When GaAl5As5P [Pmm2] is calculated with PET-OMat-S (machine-learned potential), the enthalpy of formation is -0.48 eV atom⁻¹.